Hf3Si3N8 [C2] was studied in MACE-MPA-0+D3(BJ) (machine-learned potential), where its enthalpy of formation equals -1.34 eV per atom.
Within GGA-PBEsol, ScZnAlO4 [R3m] is found to have an enthalpy of formation of -2.80 eV per atom.
Mo3ReS8 [P-6m2] was studied in PBE+D3(BJ), where its enthalpy of formation equals -0.86 eV per atom.
Within LDA, Hf4Ta3 [Imm2] is found to have an enthalpy of formation of 0.18 eV per atom.